Simulation summary

AlNi₆Zr₂ in P3̄m1, trigonal was studied in r²SCAN, where its plasma frequency equals 3.43 eV, its rms Fermi velocity equals 3.47 ×10⁵ m/s, its resistivity times mean free path equals 15.6 ×10⁻¹⁶ Ω m², its lowest plasma frequency equals 3.18 eV, its highest plasma frequency equals 3.89 eV and its resistivity times mean free path along best axis equals 13.4 ×10⁻¹⁶ Ω m².